Calculated properties

clean Cu(111) single-crystal surface, ordered monolayer of the sulfonic acid C12H26O3S (R-SO3H → RSO3* + ½ H2, R = dodecyl), 3.64 molecules per square nanometre, with 1 in the computational cell / r²SCAN+rVV10 on rev-vdW-DF2 geometries (remark: not checked against measurements) / reaction energy per molecule (from the uncoated surface and the gas, negative if favourable): -2.18 eV / work function of the uncoated surface: 4.95 eV